First-principles data

crystal	case	method	remark	result
one S atom filling a single Si vacancy 1.6 Å beneath the Ni/Si-terminated (010) facet of NiSi	indexed with b < a < c	r2SCAN+rVV10 on rescaled rev-vdW-DF2 geometries	the same calculation in rev-vdW-DF2 missed its lab check on pure metals; metastable, as the impurity lies lower away from the site	formation energy of substitutional S on the Si site relative to H₂S(g) − H₂(g) and Si(s) 0.81 eV; ΔE_seg (this site minus the equivalent site at 5.0 Å depth) -0.19 eV
N substituting for one Sc atom at a depth of 4.8 Å in Sc-terminated ScSi(010)	axis convention c < a < b, N does not stay on the substitutional site	r2SCAN+rVV10 on rescaled rev-vdW-DF2 geometries	the same calculation in rev-vdW-DF2 missed its lab check on pure metals; run without spin, though it may be magnetic; metastable, as the impurity lies lower away from the site	N-on-Sc defect formation energy E_f (chemical potentials: gas-phase NH₃ − 3/2 H₂ for N, elemental solid for Sc) 3.85 eV
H in place of one Rh atom in the top plane of the stepped Rh(211) surface	H sits at the side of the vacancy, whose formation is included	r2SCAN+rVV10 on rescaled rev-vdW-DF2 geometries	the same calculation in rev-vdW-DF2 missed its lab check on pure metals; the slab may have a lower magnetic state	substitutional energy of H in place of Rh (H from ½ H₂ gas, Rh to bulk Rh) -0.32 eV; ΔE_seg (this site minus the equivalent site at 4.5 Å depth) -2.10 eV
S substituting for one Ti atom 1.0 Å beneath the Si-terminated (021) surface of C49-TiSi₂	setting a < c < b, S not retained on the lattice site	r2SCAN+rVV10 on rescaled rev-vdW-DF2 geometries	the same calculation in rev-vdW-DF2 missed its lab check on pure metals; the real surface would probably be partly covered by its own adatoms; metastable, as the impurity lies lower away from the site	formation energy of substitutional S on the Ti site relative to H₂S(g) − H₂(g) and Ti(s) 2.14 eV
Zn-substituted TiSi(210) (one Si replaced in the terminating Si/Ti plane)	lattice parameters b < c < a	rev-vdW-DF2	this method missed its lab check on pure metals	substitutional energy of Zn at the Si site (μ_Zn and μ_Si from the pure solids) 1.49 eV; ΔE_seg (this site minus the equivalent site at 5.0 Å depth) 0.31 eV